When ScIn2AlO6 (Cm, monoclinic) (-0.5% uniaxial strain along [100]) is calculated with GGA-PBE, the CBM effective mass is 0.31 m_e. We ran optB86b-vdW on a sheet of VSnSe4 (+1.5% biaxial strain in its plane) and found that its work function is 5.73 eV. We ran HSE06@PBE on Rb2N2O3Se2S (Pm, monoclinic) (+1.6% biaxial strain in the (001) plane, other dimensions held) and found that its computed E_gap is 2.04 eV. We ran GFN1-xTB (tight binding) on a freestanding sheet of NbSe2 (+1.2% biaxial strain in its plane) and found that its lowest optical phonon frequency at Γ (imaginary shown as negative) is 108.8 cm^-1.